{"compound": "substitutional W impurity at a lattice site 1.2 Å beneath the (110) surface of Rh", "method": "RPBE on rescaled rev-vdW-DF2 geometries", "remark": "the same calculation in rev-vdW-DF2 missed its lab check on pure metals", "substitution energy (W taken from solid W, Rh returned to solid Rh) [eV]": -1.24, "segregation energy (from the like site 5.2 Å deep, negative if this site is favored) [eV]": -0.17}